Relaxed structures from a DFT study of a Si vacancy near the interface of HfO2/SiO2 on Si(001)

They can include metastable forms and reference structures, such as a clean host or a free molecule. Learned potentials proposed many of the starting structures, and made any amorphous part.

A periodic cell (H4Hf33O130Si121, charge -4), relaxed in r2SCAN:
288
Lattice="10.8885 0 0 0 10.8885 0 1.0762 -0.3654 37.9438" pbc="T T T"
O 2.905 2.686 0.166
O 8.369 8.065 0.223
Si 4.08 3.817 0.309
Si 9.51 9.225 0.287
Si 1.642 1.689 0.443
Si 2.054 7.01 0.377
Si 7.247 6.928 0.525
Si 4.16 9.346 0.464
Si 7.55 1.751 0.583
Si 9.227 3.528 0.635
Si 0.295 8.102 1.564
Si 2.876 0.008 1.653
Si 5.722 2.738 1.68
Si 3.068 5.424 1.739
Si 8.524 10.863 1.739
Si 8.36 5.336 1.827
Si 5.684 8.147 1.787
Si 0.149 2.716 1.885
Si 4.325 1.334 3.017
Si 9.843 6.747 3.031
Si 1.58 9.479 3.037
Si 1.608 4.115 3.104
Si 7.086 9.527 3.09
Si 9.825 1.247 3.227
Si 6.978 4.052 3.194
Si 4.386 6.752 3.165
Si 5.681 -0.022 4.436
Si 2.98 2.699 4.414
Si 2.962 8.138 4.436
Si 8.456 8.111 4.409
Si 8.392 2.65 4.492
Si 0.275 5.448 4.491
Si 0.296 10.784 4.529
Si 5.697 5.416 4.572
Si 1.648 1.329 5.816
Si 4.312 4.029 5.85
Si 9.767 4.059 5.816
Si 9.787 9.434 5.841
Si 4.34 9.486 5.822
Si 7.035 1.295 5.855
Si 1.644 6.789 5.858
Si 7.103 6.788 5.855
Si 2.991 -0.026 7.195
Si 0.253 2.69 7.155
Si 5.692 2.686 7.2
Si 3.021 5.429 7.222
Si 8.43 5.41 7.23
Si 0.247 8.096 7.222
Si 5.717 8.135 7.217
Si 8.403 10.781 7.19
Si 9.752 1.313 8.488
Si 1.603 4.083 8.511
Si 1.622 9.477 8.539
Si 4.356 1.324 8.57
Si 7.032 4.047 8.581
Si 4.44 6.732 8.641
Si 9.771 6.776 8.62
Si 7.102 9.416 8.635
Si 11.089 -0.053 9.843
Si 5.739 -0.04 9.913
Si 2.971 2.744 9.856
Si 8.429 2.68 9.878
Si 11.112 5.36 9.917
Si 3.005 8.125 9.901
Si 5.864 5.434 10.11
Si 8.357 7.979 10.106
Si 1.582 1.342 11.102
Si 9.571 4.185 11.246
Si 1.566 6.808 11.233
Si 7.035 1.365 11.298
Si 4.309 4.095 11.269
Si 4.452 9.421 11.254
Si 9.701 9.536 11.258
Si 7.447 6.363 11.957
Si 3.007 0.031 12.41
Si 11.006 2.683 12.377
Si 2.958 5.524 12.616
Si 11.064 8.18 12.585
Si 8.311 -0.038 12.711
Si 5.656 2.753 12.654
Si 5.802 8.041 12.712
Si 9.341 6.89 13.584
Si 1.42 4.113 13.671
Si 6.952 4.429 13.689
Si 1.595 9.653 13.743
Si 4.219 1.374 13.927
Si 9.702 1.416 13.921
Si 4.198 6.964 14.094
Si 6.919 9.544 14.198
Si 10.649 5.332 14.762
Si 2.531 2.602 15.032
Si 8.554 3.183 14.987
Si 0.483 0.264 15.148
Si 3.205 8.829 15.214
Si 5.81 5.773 15.289
Si 5.004 10.476 15.26
Si 8.168 7.893 15.418
O 1.513 1.452 15.607
O 9.708 4.217 15.555
H 11.311 6.199 15.778
O 7.006 6.793 15.77
O 7.839 2.527 16.318
O 3.017 3.401 16.367
O 11.145 10.298 16.54
H 5.28 -0.005 16.669
O 5.182 5.302 16.72
O 2.421 8.667 16.681
O 8.886 8.119 16.899
Si 1.226 9.405 17.509
Si 7.766 2.76 17.919
Si 2.529 3.452 17.906
O 9.99 5.956 17.945
O 1 4.033 17.988
O 6.35 3.49 18.207
Si 5.252 4.677 18.188
Si 9.739 7.542 18.159
O 11.167 8.302 18.214
O 9.164 3.492 18.354
O 2.622 1.964 18.508
O 3.724 4.3 18.627
Si 10.428 4.52 18.564
O 1.926 10.319 18.642
O 7.585 1.381 18.73
O 5.851 5.681 19.314
Si 2.033 0.819 19.467
O 8.974 7.767 19.601
O 11.415 1.317 19.838
O 6.654 10.075 19.869
Si 7.539 0.536 20.109
O 10.627 4.715 20.146
O 9.118 0.23 20.404
O 2.916 0.646 20.795
Si 6.32 5.251 20.815
Si 10.367 1.036 21.012
O 7.77 4.578 21.023
Si 9.17 8.013 21.205
O 4.086 8.204 21.187
Hf 5.921 8.871 21.24
O 5.25 4.172 21.421
O 7.03 1.261 21.457
O 3.211 5.768 21.55
O 6.311 6.69 21.579
O 10.364 8.939 21.585
O 9.989 2.422 21.835
Hf 9.644 4.473 21.778
O 9.298 6.59 22.046
O 7.825 8.579 22.003
O 2.789 3.191 22.118
Si 3.833 4.408 22.138
Si 3.131 7.288 22.123
O 1.625 7.766 22.074
O 11.034 0.289 22.286
O 5.313 10.288 22.53
Hf 3.149 1.01 22.724
O 11.223 4.808 23.075
Hf 0.764 9.237 23.078
Hf 7.562 6.717 23.335
O 2.625 10.006 23.252
Hf 6.59 0.954 23.391
O 4.863 1.996 23.469
O 1.581 1.817 23.681
O 3.638 7.305 23.719
O 3.797 4.64 23.804
O 6.416 5.09 23.808
Hf 10.423 1.558 23.903
O 8.383 2.065 23.919
O 8.805 4.901 23.919
Hf 1.811 3.842 24.078
O 6 7.734 24.2
Hf 4.638 9.349 24.373
O 11.458 7.847 24.6
O 10.661 -0.23 24.724
Hf 10.399 6.048 24.657
O 6.548 10.269 24.693
O 8.776 7.477 24.766
Hf 4.975 6.016 24.922
O 3.774 0.392 25.048
Hf 7.436 3.662 24.985
O 10.977 3.073 25.207
O 1.363 5.489 25.349
O 6.507 1.783 25.431
Hf 4.483 2.283 25.623
O 2.658 3.09 25.842
O 3.378 8.712 25.846
O 5.528 4.096 25.933
Hf 1.979 7.297 26.086
O 6.714 6.305 26.309
O 3.69 6.11 26.48
O 8.619 9.766 26.512
O 9.884 6.043 26.583
Hf 6.616 -0.238 26.666
Hf 8.326 7.653 26.764
Hf 10.485 10.446 26.756
O 1.546 0.796 26.893
O 7.971 3.773 26.874
O 1.17 9.107 26.945
Hf 3.134 10.428 26.884
O 9.967 1.488 27.024
Hf 0.951 2.704 27.094
O 4.681 1.145 27.339
O 6.666 8.767 27.591
Hf 6.51 4.984 27.851
O 7.242 1.159 28.122
O 1.811 6.832 28.107
O 9.931 7.936 28.09
O 10.38 3.911 28.193
Hf 8.842 2.495 28.322
O 2.244 3.78 28.309
O 4.885 3.81 28.514
Hf 3.386 5.472 28.467
O 8.055 6.129 28.549
Hf 9.991 5.863 28.716
O 5.195 6.472 28.809
O 2.782 9.672 28.867
O 10.581 10.358 28.893
Hf 11.673 8.542 28.992
Hf 5.582 1.935 29.102
Hf 5.799 8.378 29.338
O 0.919 1.885 29.4
O 7.278 3.475 29.378
O 5.393 10.499 29.571
O 3.744 1.52 29.914
O 9.237 1.878 30.247
Hf 2.368 2.979 30.184
O 11.032 6.959 30.169
O 2.892 5.146 30.369
O 7.37 8.192 30.402
Hf 3.61 10.372 30.49
Hf 10.876 0.516 30.572
O 9.541 4.636 30.79
O 4.459 8.521 30.922
O 0.909 9.388 30.909
O 5.856 2.522 31.235
Hf 7.911 3.247 31.341
O 1.958 0.865 31.62
O 1.081 3.706 31.668
Si 10.591 4.495 31.993
Si 7.707 8.432 31.954
O 3.523 3.41 32.073
O 7.101 4.943 32.096
Hf 11.16 7.873 32.128
O 9.884 0.129 32.3
O 2.407 7.231 32.256
O 9.171 7.894 32.25
O 7.454 9.988 32.31
Hf 2.52 5.201 32.434
Si 4.848 2.619 32.508
O 7.818 1.748 32.65
O 11.242 5.82 32.647
O 3.232 9.853 32.719
O 6.524 7.614 32.81
Si 8.407 0.28 32.919
O 4.271 1.148 32.918
O 4.753 5.96 32.947
Hf 4.076 7.97 32.933
Si 2.764 0.488 32.992
O 9.829 3.577 33.128
Si 6.401 5.952 33.106
O 5.45 3.323 33.864
O 11.217 8.706 33.955
O 1.952 0.782 34.331
O 2.469 5.205 34.414
O 8.266 0.073 34.548
O 7.21 5.831 34.531
Si 10.023 3.43 34.77
O 3.443 7.628 34.821
O 11.544 2.874 35.14
O 8.83 2.497 35.308
O 9.661 4.898 35.338
O 9.285 7.447 35.281
O 3.513 2.534 35.373
Si 5.137 2.798 35.387
Si 2.483 6.454 35.434
Si 10.787 8.118 35.378
O 6.227 1.574 35.543
Si 1.99 1.937 35.473
Si 8.505 6.045 35.501
Si 7.838 1.236 35.577
O 11.86 6.966 35.755
O 5.467 3.787 36.648
O 10.835 9.192 36.635
O 1.911 1.225 36.933
O 2.919 5.877 36.9
O 7.881 5.977 37.004
O 8.177 0.75 37.075
H 5.892 9.557 37.202
H 10.793 3.592 37.254
O 4.158 7.849 37.91

A periodic cell (H4Hf33O130Si121, charge -4), relaxed in r2SCAN:
288
Lattice="10.8885 0 0 0 10.8885 0 1.0762 -0.3654 37.9438" pbc="T T T"
O 2.885 2.708 0.184
O 8.346 8.084 0.216
Si 4.06 3.839 0.319
Si 9.484 9.248 0.276
Si 2.027 7.035 0.373
Si 1.617 1.72 0.464
Si 7.215 6.954 0.512
Si 4.136 9.371 0.462
Si 7.528 1.77 0.58
Si 9.205 3.55 0.638
Si 0.27 8.127 1.558
Si 2.853 0.03 1.655
Si 8.504 -0.005 1.735
Si 5.702 2.757 1.682
Si 3.044 5.45 1.737
Si 8.33 5.361 1.818
Si 5.662 8.172 1.785
Si 0.123 2.744 1.9
Si 4.306 1.352 3.017
Si 9.819 6.767 3.023
Si 1.558 9.498 3.034
Si 1.589 4.141 3.107
Si 7.068 9.547 3.087
Si 9.803 1.264 3.228
Si 6.959 4.072 3.192
Si 4.366 6.773 3.161
Si 5.662 -0.004 4.433
Si 2.961 2.719 4.411
Si 8.437 8.131 4.405
Si 2.943 8.157 4.432
Si 8.371 2.668 4.49
Si 0.253 5.472 4.488
Si 0.278 10.803 4.525
Si 5.677 5.435 4.567
Si 1.631 1.346 5.812
Si 4.293 4.047 5.845
Si 9.751 4.075 5.811
Si 7.085 6.804 5.849
Si 4.323 9.502 5.817
Si 9.77 9.452 5.835
Si 7.016 1.312 5.851
Si 1.626 6.809 5.854
Si 0.237 2.706 7.15
Si 2.976 -0.011 7.189
Si 5.672 2.701 7.193
Si 3.004 5.447 7.216
Si 8.413 5.425 7.223
Si 0.232 8.115 7.215
Si 5.701 8.15 7.212
Si 8.386 10.797 7.185
Si 9.738 1.326 8.483
Si 1.592 4.095 8.503
Si 1.609 9.491 8.534
Si 4.342 1.335 8.563
Si 7.014 4.059 8.57
Si 4.427 6.744 8.636
Si 9.759 6.792 8.608
Si 7.09 9.426 8.629
Si 11.074 -0.043 9.838
Si 2.959 2.756 9.848
Si 5.726 -0.031 9.905
Si 8.409 2.691 9.867
Si 11.101 5.376 9.903
Si 2.992 8.136 9.895
Si 5.854 5.443 10.104
Si 8.345 7.983 10.098
Si 1.562 1.361 11.09
Si 9.542 4.215 11.223
Si 1.553 6.817 11.224
Si 4.445 9.427 11.245
Si 9.688 9.54 11.249
Si 7.023 1.372 11.29
Si 4.3 4.102 11.262
Si 7.466 6.346 11.946
Si 2.996 0.043 12.391
Si 10.976 2.705 12.359
Si 5.646 2.758 12.648
Si 2.945 5.527 12.604
Si 11.05 8.182 12.579
Si 8.298 -0.037 12.701
Si 5.806 8.034 12.697
Si 9.337 6.89 13.595
Si 1.401 4.119 13.656
Si 6.954 4.412 13.7
Si 1.594 9.655 13.718
Si 4.209 1.375 13.913
Si 9.694 1.416 13.902
Si 4.199 6.956 14.075
Si 6.913 9.541 14.191
Si 10.638 5.324 14.774
Si 2.517 2.604 15.005
Si 8.552 3.157 15.003
Si 0.479 0.265 15.117
Si 3.203 8.821 15.183
Si 4.994 10.473 15.243
Si 5.808 5.766 15.275
Si 8.158 7.894 15.425
O 1.503 1.454 15.596
O 9.697 4.206 15.565
H 11.299 6.182 15.797
O 6.992 6.795 15.768
O 7.878 2.463 16.341
O 3.003 3.432 16.325
O 11.126 10.284 16.501
O 2.408 8.647 16.645
H 5.261 -0.01 16.656
O 5.184 5.28 16.704
O 8.859 8.112 16.921
Si 1.211 9.39 17.461
Si 7.781 2.725 17.937
Si 2.523 3.462 17.865
O 0.998 4.044 17.969
O 9.973 5.954 17.977
O 6.34 3.433 18.171
Si 5.261 4.637 18.161
Si 9.733 7.542 18.168
O 11.166 8.293 18.191
O 2.612 1.958 18.426
O 9.166 3.487 18.36
O 3.728 4.282 18.607
Si 10.429 4.512 18.569
O 1.911 10.31 18.589
O 7.616 1.379 18.805
O 5.891 5.627 19.283
Si 2.033 0.817 19.388
O 9.012 7.795 19.631
O 11.432 1.33 19.808
O 6.714 10.043 19.908
Si 7.579 0.515 20.174
O 10.659 4.68 20.151
O 9.166 0.214 20.462
O 2.96 0.626 20.687
Si 6.377 5.183 20.776
Si 10.431 1.026 21.021
O 7.812 4.486 20.994
Si 9.192 7.991 21.241
Hf 5.999 8.778 21.239
O 5.264 4.146 21.382
O 4.136 8.169 21.448
O 7.067 1.215 21.535
O 6.409 6.628 21.516
O 3.206 5.746 21.59
O 10.336 8.95 21.7
Hf 9.68 4.442 21.79
O 10.045 2.392 21.871
O 9.315 6.545 22.028
O 7.849 8.543 22.049
O 2.812 3.159 22.05
Si 3.859 4.371 22.116
O 1.601 7.765 22.076
Si 3.075 7.23 22.219
O 11.199 0.299 22.252
O 5.432 10.194 22.531
Hf 3.113 1.056 22.595
O 11.269 4.786 23.076
Hf 0.78 9.253 23.12
Hf 7.583 6.641 23.341
O 2.713 10.005 23.252
O 4.818 1.836 23.448
Hf 6.591 0.837 23.458
O 1.652 1.814 23.709
O 3.842 4.577 23.777
O 6.455 4.991 23.781
Hf 10.474 1.552 23.926
O 8.852 4.853 23.916
O 3.457 7.259 23.869
O 8.435 1.964 23.963
O 5.918 7.626 24.044
Hf 1.85 3.84 24.117
Hf 4.509 9.255 24.221
O 11.508 7.857 24.637
Hf 10.445 6.033 24.662
O 8.811 7.445 24.727
O 10.759 10.636 24.702
O 6.384 10.13 24.813
Hf 5.035 5.921 24.944
Hf 7.473 3.597 24.999
O 3.93 0.21 25.223
O 11.016 3.047 25.219
O 1.414 5.492 25.341
O 6.513 1.721 25.398
Hf 4.499 2.223 25.67
O 2.684 3.063 25.846
O 5.553 4.017 25.917
Hf 2.139 7.298 26.031
O 3.695 8.651 25.996
O 6.772 6.24 26.248
O 3.735 5.989 26.454
O 8.754 9.74 26.492
O 9.914 5.96 26.561
Hf 6.789 10.535 26.749
Hf 8.443 7.61 26.759
Hf 10.631 10.427 26.774
O 7.978 3.74 26.886
O 1.369 9.114 26.935
O 1.617 0.771 26.971
O 10.008 1.446 27.026
Hf 3.26 10.387 27.027
Hf 0.998 2.668 27.14
O 4.552 1.311 27.441
O 6.89 8.634 27.585
Hf 6.553 5.021 27.885
O 10.082 7.887 28.026
O 7.229 1.133 28.099
O 1.919 6.852 28.054
O 10.395 3.87 28.202
Hf 8.859 2.459 28.319
O 2.254 3.794 28.316
Hf 3.459 5.48 28.491
O 4.93 3.898 28.563
O 8.133 6.109 28.552
Hf 10.061 5.825 28.713
O 5.201 6.578 28.732
O 10.664 10.318 28.867
Hf 0.895 8.507 29.001
O 2.889 9.648 28.997
Hf 5.609 8.614 29.142
Hf 5.571 1.932 29.166
O 0.909 1.89 29.418
O 7.297 3.444 29.379
O 5.413 -0.159 29.805
O 3.701 1.617 29.976
O 11.119 6.92 30.144
O 9.231 1.843 30.236
Hf 2.328 3.036 30.207
O 7.221 8.418 30.241
O 2.88 5.176 30.374
Hf 10.877 0.493 30.575
Hf 3.62 10.478 30.633
O 9.545 4.636 30.784
O 0.886 9.381 30.911
O 4.47 8.612 30.964
O 5.842 2.569 31.268
Hf 7.91 3.253 31.347
O 1.903 0.872 31.674
O 1.063 3.75 31.707
Si 7.627 8.5 31.781
Si 10.567 4.528 32.015
O 9.11 7.941 32.026
O 3.496 3.457 32.096
O 7.099 4.948 32.086
Hf 11.091 7.893 32.111
O 9.869 0.123 32.295
O 2.384 7.265 32.252
O 7.421 10.016 32.312
Hf 2.501 5.248 32.445
Si 4.813 2.654 32.521
O 7.823 1.763 32.653
O 11.188 5.863 32.672
O 6.519 7.625 32.691
O 3.189 9.881 32.798
Si 8.392 0.283 32.916
O 4.215 1.177 32.91
O 4.74 5.985 32.935
Hf 4.071 7.999 32.901
Si 2.707 0.513 33.052
O 9.798 3.606 33.141
Si 6.392 5.992 33.056
O 5.422 3.337 33.882
O 11.132 8.736 33.927
O 1.899 0.817 34.384
O 2.444 5.234 34.42
O 8.25 0.093 34.549
O 7.179 5.892 34.5
Si 9.986 3.463 34.783
O 3.439 7.656 34.82
O 11.511 2.924 35.163
O 8.801 2.521 35.321
O 9.611 4.929 35.347
O 9.25 7.478 35.273
O 3.485 2.56 35.395
Si 5.113 2.816 35.401
Si 2.468 6.498 35.424
Si 10.75 8.149 35.364
Si 1.953 1.988 35.507
Si 8.459 6.082 35.488
Si 7.814 1.253 35.576
O 6.201 1.589 35.554
O 11.84 7.014 35.732
O 10.801 9.221 36.625
O 5.448 3.806 36.661
O 2.881 5.911 36.898
O 1.87 1.276 36.965
O 7.83 6.019 36.992
O 8.155 0.765 37.076
H 5.868 9.583 37.201
H 10.778 3.616 37.262
O 4.136 7.872 37.915

A periodic cell (H4Hf33O130Si121, charge -4), relaxed in r2SCAN:
288
Lattice="10.8885 0 0 0 10.8885 0 1.0762 -0.3654 37.9438" pbc="T T T"
O 2.849 2.73 0.178
O 8.305 8.109 0.206
Si 4.028 3.857 0.31
Si 9.45 9.265 0.266
Si 1.993 7.049 0.37
Si 4.097 9.39 0.448
Si 1.584 1.738 0.456
Si 7.178 6.974 0.5
Si 7.497 1.788 0.576
Si 9.17 3.569 0.63
Si 0.232 8.143 1.547
Si 2.815 0.049 1.641
Si 8.473 0.013 1.727
Si 5.666 2.773 1.671
Si 3.011 5.465 1.731
Si 8.288 5.382 1.803
Si 5.624 8.191 1.77
Si 0.087 2.762 1.889
Si 4.263 1.373 3.002
Si 9.772 6.789 3.007
Si 1.516 9.52 3.018
Si 1.551 4.158 3.097
Si 7.027 9.568 3.071
Si 9.767 1.285 3.219
Si 6.919 4.095 3.176
Si 4.329 6.795 3.15
Si 5.619 0.017 4.411
Si 2.917 2.732 4.402
Si 2.899 8.179 4.41
Si 8.395 8.156 4.391
Si 8.333 2.696 4.468
Si 0.198 5.487 4.462
Si 0.243 10.825 4.515
Si 5.635 5.453 4.553
Si 1.592 1.361 5.813
Si 6.966 1.35 5.817
Si 4.247 4.066 5.829
Si 9.719 4.085 5.802
Si 1.559 6.833 5.812
Si 7.049 6.82 5.828
Si 4.274 9.527 5.792
Si 9.724 9.487 5.823
Si 8.345 -0.024 7.15
Si 2.939 0.005 7.186
Si 5.619 2.71 7.18
Si 11.09 2.722 7.158
Si 8.376 5.435 7.201
Si 2.908 5.455 7.162
Si 11.081 8.146 7.193
Si 5.653 8.171 7.168
Si 9.691 1.362 8.502
Si 1.568 4.095 8.521
Si 6.978 4.065 8.543
Si 4.298 6.781 8.532
Si 1.558 9.516 8.531
Si 7.015 9.516 8.549
Si 4.295 1.351 8.571
Si 9.737 6.797 8.574
Si 11.034 -0.022 9.846
Si 5.692 0.005 9.916
Si 8.319 2.687 9.902
Si 2.95 2.77 9.894
Si 5.628 5.41 9.933
Si 11.102 5.424 9.904
Si 8.342 8.133 9.938
Si 2.95 8.161 9.883
Si 1.529 1.365 11.118
Si 9.662 4.107 11.206
Si 1.597 6.8 11.248
Si 4.358 9.49 11.244
Si 7.034 6.705 11.314
Si 9.676 9.556 11.284
Si 6.949 1.383 11.359
Si 4.356 4.013 11.37
Si 2.966 0.075 12.424
Si 10.978 2.643 12.456
Si 2.968 5.46 12.637
Si 11.102 8.194 12.554
Si 8.302 -0.005 12.733
Si 8.281 5.268 12.726
Si 5.697 8.095 12.667
Si 5.845 2.849 12.862
Si 1.435 4.044 13.723
Si 1.622 9.623 13.735
Si 9.691 6.855 13.825
Si 4.291 1.346 13.892
Si 9.534 1.554 14.014
Si 4.414 6.695 14.097
Si 6.977 9.464 14.171
Si 2.588 2.521 15.023
Si 10.806 5.243 15.035
Si 0.436 0.273 15.141
Si 8.139 3.587 15.053
Si 3.285 8.672 15.169
Si 5.039 10.385 15.205
Si 6.267 5.355 15.351
Si 8.255 7.831 15.448
O 1.524 1.407 15.605
O 9.559 4.312 15.618
O 7.142 6.689 15.773
H 0.715 5.822 16.142
O 3.016 3.398 16.336
O 7.759 2.603 16.378
O 11.146 10.241 16.506
H 5.294 -0.117 16.626
O 2.448 8.6 16.62
O 5.375 5.117 16.722
O 8.905 8.121 16.955
Si 1.258 9.352 17.444
Si 2.539 3.446 17.875
Si 7.777 2.711 17.987
O 1.004 4.003 18.008
O 9.979 5.937 18.027
Si 5.301 4.58 18.221
Si 9.777 7.533 18.198
O 11.226 8.256 18.197
O 2.647 1.945 18.442
O 6.345 3.357 18.426
O 9.175 3.462 18.415
O 3.736 4.292 18.602
Si 10.437 4.487 18.606
O 1.967 10.285 18.557
O 7.7 1.3 18.77
O 5.889 5.638 19.309
Si 2.059 0.785 19.373
O 9.064 7.807 19.66
O 11.448 1.281 19.787
O 6.744 10.01 19.909
Si 7.612 0.482 20.165
O 10.681 4.671 20.185
O 9.19 0.181 20.508
O 2.974 0.595 20.682
Si 6.381 5.171 20.794
Si 10.467 1.003 21.021
O 7.818 4.483 21.03
Hf 6.01 8.754 21.235
Si 9.209 7.985 21.272
O 5.264 4.136 21.396
O 7.073 1.203 21.51
O 6.41 6.614 21.541
O 4.143 8.156 21.46
O 3.201 5.735 21.604
Hf 9.687 4.425 21.808
O 10.329 8.956 21.764
O 10.077 2.372 21.87
O 2.806 3.15 22.048
Si 3.855 4.359 22.122
O 9.333 6.535 22.052
O 1.608 7.765 22.086
O 7.852 8.523 22.063
O 11.272 0.3 22.248
Si 3.08 7.221 22.229
O 5.458 10.169 22.529
Hf 3.093 1.051 22.584
O 11.272 4.778 23.096
Hf 0.801 9.251 23.143
O 2.738 10 23.268
Hf 6.593 0.832 23.434
O 4.809 1.808 23.436
Hf 7.588 6.629 23.353
O 1.663 1.816 23.737
O 3.846 4.558 23.785
O 6.458 4.977 23.793
Hf 10.485 1.551 23.924
O 8.856 4.848 23.935
O 3.462 7.246 23.88
O 8.443 1.965 23.954
Hf 1.854 3.838 24.134
O 5.924 7.612 24.064
Hf 4.525 9.25 24.226
Hf 10.449 6.031 24.672
O 8.814 7.442 24.739
O 11.517 7.852 24.654
O 10.759 10.634 24.702
O 6.396 10.129 24.807
Hf 7.479 3.587 25.003
Hf 5.037 5.91 24.95
O 3.949 0.198 25.242
O 11.013 3.04 25.23
O 6.514 1.715 25.384
O 1.414 5.487 25.36
Hf 4.5 2.214 25.664
O 2.688 3.06 25.863
O 5.557 4.006 25.93
Hf 2.147 7.295 26.039
O 3.703 8.647 26.005
O 6.772 6.234 26.256
O 3.74 5.981 26.464
O 8.752 9.741 26.497
O 9.91 5.955 26.571
Hf 6.798 10.537 26.741
Hf 8.437 7.604 26.764
Hf 10.631 10.424 26.776
O 7.98 3.735 26.893
O 1.371 9.112 26.939
O 1.614 0.766 26.971
O 10.005 1.44 27.033
Hf 3.255 10.385 27.03
Hf 0.997 2.665 27.147
O 4.548 1.314 27.445
O 6.879 8.638 27.58
Hf 6.551 5.012 27.887
O 10.079 7.886 28.029
O 7.226 1.131 28.097
O 1.925 6.855 28.063
O 10.393 3.866 28.208
Hf 8.858 2.456 28.323
O 2.248 3.795 28.326
Hf 3.458 5.477 28.499
O 4.926 3.897 28.573
O 8.127 6.108 28.556
Hf 10.054 5.821 28.717
O 5.2 6.577 28.742
O 10.66 10.316 28.869
Hf 0.891 8.504 29.003
O 2.88 9.65 29.003
Hf 5.61 8.607 29.148
Hf 5.566 1.93 29.165
O 0.904 1.884 29.418
O 7.292 3.438 29.382
O 5.41 -0.164 29.801
O 3.697 1.615 29.979
O 11.113 6.917 30.147
O 9.227 1.841 30.243
Hf 2.321 3.031 30.211
O 7.22 8.414 30.243
O 2.874 5.173 30.382
Hf 10.869 0.49 30.577
Hf 3.617 10.478 30.634
O 9.535 4.638 30.78
O 11.763 9.379 30.915
O 4.464 8.61 30.965
O 5.832 2.57 31.269
Hf 7.901 3.252 31.349
O 1.896 0.872 31.672
O 1.05 3.748 31.707
Si 7.619 8.495 31.785
Si 10.555 4.529 32.012
O 9.099 7.933 32.033
O 3.481 3.451 32.102
O 7.085 4.948 32.08
Hf 11.081 7.891 32.11
O 9.859 0.122 32.299
O 2.371 7.265 32.253
O 7.412 10.012 32.313
Hf 2.489 5.246 32.446
Si 4.802 2.652 32.52
O 7.809 1.76 32.654
O 11.177 5.861 32.673
O 6.504 7.623 32.688
O 3.18 9.88 32.799
Si 8.38 0.282 32.917
O 4.207 1.175 32.913
O 4.724 5.983 32.933
Hf 4.058 7.998 32.901
Si 2.697 0.512 33.051
O 9.777 3.609 33.135
Si 6.376 5.99 33.05
O 5.409 3.342 33.879
O 11.12 8.742 33.923
O 1.884 0.82 34.379
O 2.428 5.236 34.422
O 7.162 5.891 34.494
O 8.232 0.094 34.551
Si 9.965 3.468 34.777
O 3.425 7.657 34.82
O 11.49 2.929 35.154
O 8.78 2.526 35.316
O 9.592 4.933 35.343
O 9.233 7.482 35.265
O 3.465 2.566 35.39
Si 5.093 2.822 35.396
Si 2.45 6.502 35.422
Si 10.732 8.156 35.358
Si 1.932 1.994 35.497
Si 8.441 6.088 35.48
Si 7.792 1.258 35.572
O 6.18 1.595 35.554
O 11.823 7.022 35.731
O 10.777 9.232 36.616
O 5.423 3.817 36.654
O 2.856 5.916 36.899
O 1.841 1.287 36.957
O 7.804 6.032 36.98
O 8.132 0.774 37.074
H 5.828 9.6 37.185
H 10.746 3.632 37.254
O 4.095 7.89 37.908
